an InAs channel with an a-Si0.9Al0.1O1.95 dielectric was studied in dielectric-dependent PBE0 (remark: a learned potential made the glass; this method failed its lab check), where its calculated dielectric film band gap (E_g) equals 9.318 eV.